Mo(CH3NCH2)(ads) on Mo(321) was studied in optB88-vdW//rev-vdW-DF2 (remark: the same calculation in rev-vdW-DF2 missed its lab check), where its reaction energy to form it from solid molybdenum and gaseous CH4, NH3 and H2 equals 0.91 eV.

Within optB88-vdW//rev-vdW-DF2, CH3NC(CH3)NC(ads) on Ir(111) (remark: the same calculation in rev-vdW-DF2 missed its lab check) is found to have a formation energy referenced to gas-phase CH4, NH3 and H2 of 3.82 eV.

a single N-for-O substitution in an amorphous InGaZnO4 model obtained by cooling at 3 K ps⁻¹ (E_F at CBM, vs. ½N2 and ½O2, original O-site coordination: 1 Ga (1.84 Å) + 2 In (2.06, 2.12 Å)) was studied in HSE06 hybrid DFT (remark: a learned potential made the glass; not checked against measurements, and a related check on crystals missed; a single hole may be bound too weakly; one site in one model), where its defect formation energy, q = 0 equals 4.57 eV.

SiN(C(CH3)(NCH3))(CH3) adsorbed on Rh(111) was studied in RPBE//rev-vdW-DF2 (remark: the same calculation in rev-vdW-DF2 missed its lab check), where its ΔE_form (ref. CH4(g), NH3(g), SiH4(g), H2(g)) equals 3.85 eV.

Cl on O's site in amorphous In-Ga-Zn oxide (In:Ga:Zn = 5:1:6) (at an O site originally bonded to Ga at 1.84 Å, In at 2.06 Å, In at 2.16 Å, Fermi level at the conduction band minimum, against ½Cl2 and ½O2) was studied in DD-PBE0 (remark: a learned potential made the glass; not checked against measurements; one site in one model), where its defect formation energy, q = +1 equals 2.19 eV.

Ru(Me-amd)2 adsorbed on Ru(0001) (Me-amd: N,N'-dimethylacetamidinate) was studied in r2SCAN+rVV10//rev-vdW-DF2 (remark: the same calculation in rev-vdW-DF2 missed its lab check), where its reaction energy to form it from solid ruthenium and gaseous CH4, NH3 and H2 equals 7.28 eV.

Within rev-vdW-DF2, SiHF2 adsorbed on Si-terminated NbSi2(10-12) (remark: this method missed its lab check) is found to have a formation energy referenced to gas-phase HF, SiH4 and H2 of -3.18 eV.

N on O's site in amorphous Ga-Zn oxide (Ga:Zn = 1:2) (at an O site originally bonded to Zn at 1.95 Å, Zn at 1.97 Å, Zn at 2.00 Å, Zn at 2.02 Å, Fermi level at the conduction band minimum, against ½N2 and ½O2) was studied in DD-PBE0 (remark: a learned potential made the glass; not checked against measurements, and a related check on crystals missed; a single hole may be bound too weakly; one site in one model), where its defect formation energy, q = 0 equals 4.44 eV.

Within r2SCAN+rVV10//rev-vdW-DF2, CoCp adsorbed on Si-terminated CoSi2(111) precovered with 2.0 Co(Cp) per nm² (supercell area of 1.49 nm²) (remark: the same calculation in rev-vdW-DF2 missed its lab check on clean surfaces) is found to have a formation energy E_f with respect to solid cobalt and gaseous CH4 and H2 of 5.33 eV.

the Mo(OH)–MoSi2(110) adsorption system (tetragonal substrate, molybdenum/silicon surface termination) was studied in r2SCAN+rVV10//rev-vdW-DF2 (remark: the same calculation in rev-vdW-DF2 missed its lab check), where its formation energy E_f with respect to solid molybdenum and gaseous H2O and H2 equals 0.46 eV.

Within RPBE//rev-vdW-DF2, adsorbed SiFN(CH3)2 on the Si-terminated (011) facet of IrSi (axes chosen so that b < a < c) (remark: the same calculation in rev-vdW-DF2 missed its lab check) is found to have an E_form relative to CH4, NH3, SiH4, HF and H2 gases of -0.49 eV.

Within optB88-vdW//rev-vdW-DF2, HCO(ads) on Co(0001) (remark: the same calculation in rev-vdW-DF2 missed its lab check) is found to have a formation energy referenced to gas-phase CH4, H2O and H2 of 1.47 eV.